DFT results

[r2SCAN] Mo2GeSiAs2 (space group Cm, No. 8): formation energy from the elements = -0.19 eV/atom
[PBEsol] Pd2PtCdIn2 (space group Pmc21, No. 26): formation energy from the elements = -0.47 eV/atom
[r2SCAN] Y2AlTeSeBr3Cl2 (space group C2, No. 5): formation energy from the elements = -1.92 eV/atom
[r2SCAN] Mn2Al15C8 (space group P2/c, No. 13): formation energy from the elements = -0.15 eV/atom
[r2SCAN] Be2GeO4 (space group Pmn21, No. 31): formation energy from the elements = -2.41 eV/atom
[r2SCAN] Y3Ru3Ga (space group Cmcm): formation energy from the elements = -0.45 eV/atom
[r2SCAN] ScW2C3 (space group P63/mmc): formation energy from the elements = -0.36 eV/atom
[r2SCAN+U] KCr(TeO3)2 (space group R3, No. 146): formation energy from the elements = -1.64 eV/atom
[HSE06] LaSbS4 (space group I41/a, No. 88): formation energy from the elements = -1.01 eV/atom
[r2SCAN] SrZnO2 (space group Pnma): formation energy from the elements = -2.33 eV/atom
[r2SCAN+rVV10] ditellurium pentoxide (space group C2/c, No. 15): formation energy from the elements = -1.01 eV/atom
[r2SCAN] SrY2H4O2 (space group I4/mmm): formation energy from the elements = -1.83 eV/atom
[r2SCAN] CdSc2O4 (space group Fd-3m, No. 227): formation energy from the elements = -3.11 eV/atom
[r2SCAN+U] Ti2O3 (space group Pbca): formation energy from the elements = -3.12 eV/atom; vs experiment: Ti2O3 (R-3c): formation enthalpy = -1520.8 kJ/mol (298 K)
[r2SCAN] BS (space group I4/m): formation energy from the elements = -0.44 eV/atom
[r2SCAN] barium orthogermanate (space group P21/c, No. 14): formation energy from the elements = -2.72 eV/atom